First-principles data

We ran r²SCAN with HSE06 band edges on 3C-SiC(001) with a Nb3Ge overlayer (remark: this method failed its lab check) and found that its electron barrier height is 0.59 eV and its hole barrier height is 1.63 eV.
We ran DFT-r2SCAN on GaAs(001) with a V3Rh overlayer and found that its specific interfacial energy is 0.70 J m⁻².
We ran r²SCAN+rVV10 on orthorhombic BaZnF4(110) on CdSb-type ZnAs(010) and found that its work of separation W_sep is 0.75 J m⁻², its shortest distance across the interface is 2.02 angstrom and its interface dipole Δ is -0.12 eV.
We ran DFT-r2SCAN on ZnTe(001) with a Ti3Cu4 overlayer and found that its specific interfacial energy is 0.31 J m⁻².
We ran r²SCAN+rVV10 with HSE06 band edges on cubic RhSi(100) on spinel MgIn2S4(100) (remark: this method failed a lab check: a barrier's change between two metals on one substrate) and found that its electron barrier height is 0.32 eV and its hole barrier height is 2.41 eV.
When hexagonal VB2(10-11) on TiSi2-type RuAl2(001) is calculated with r²SCAN+rVV10, the shortest distance across the interface is 2.10 angstrom and the interface dipole Δ is 0.39 eV.
When Al(001) on HfSi2(111) (C49 structure) is calculated with r²SCAN+rVV10, the work of separation W_sep is 1.91 J m⁻², the effective work of adhesion min(W_sep, 2γ_metal) is 1.91 J m⁻², the contact angle (CA) is 53 degrees and the vertical distance across the interface is 1.79 angstrom.
We ran r²SCAN+rVV10 on tetragonal Ba3TiS5(001) on cubic Si(100) and found that its shortest distance across the interface is 2.11 angstrom and its interface dipole Δ is -2.02 eV.
When P4/mmm MnGa(001) on F-43m TaRuSb(100) is calculated with r²SCAN+rVV10 (remark: this method failed a lab check: work of separation), the work of separation W_sep is 3.26 J m⁻².
We ran r²SCAN+rVV10 on Fm-3m NbN(100) on P63mc GaN(10-10) and found that its shortest distance across the interface is 2.09 angstrom and its interface dipole Δ is -1.40 eV.
We ran r²SCAN+rVV10 on the CoAl(110)–AlF3(10−10) interface (remark: this method failed a lab check: a work of adhesion's change between two substrates) and found that its work of separation W_sep is 0.16 J m⁻², its effective work of adhesion min(W_sep, 2γ_metal) is 0.16 J m⁻² and its contact angle (CA) is 160 degrees.
When P21/m TiS3(001) on P63/mmc WS2(0001) is calculated with r²SCAN+rVV10 with HSE06 band edges, the VBO (TiS3 − WS2) is -0.37 eV and the CBO (TiS3 − WS2) is -0.79 eV.
We ran r²SCAN+rVV10 with HSE06 band edges on rhombohedral B6As(10-11) on top of cubic RbI(100) and found that its VBO (B6As − RbI) is 0.59 eV and its CBO (B6As − RbI) is -0.62 eV.
When cubic ScAl3(111) on triclinic CaGe2O5(100) is calculated with r²SCAN+rVV10 with HSE06 band edges (remark: this method failed a lab check: a barrier's change between two metals on one substrate), the electron barrier height is 0.32 eV and the hole barrier height is 4.35 eV.
We ran DFT-r2SCAN on AlGaAs2(001) with a V3Pd overlayer and found that its specific interfacial energy is 0.55 J m⁻².
When the a-HfO2/Hf3Ti interface is calculated with DFT-r2SCAN (remark: a learned potential made the glass), the separated-electrode WF is 3.534 eV and the unrelaxed W_sep is 4.137 J m⁻².